Simulation summary

[PBEsol+DMFT] NiPt2Sc in Cmmm: largest local d moment surviving at long times in the paramagnet = 0.320 μB, largest instantaneous d-shell moment m_inst = 1.029 μB, effective mass enhancement = 1.724
[DFT (r2SCAN)] Pd5Mn in Cmmm: magnetic moment = 0.94 μB/atom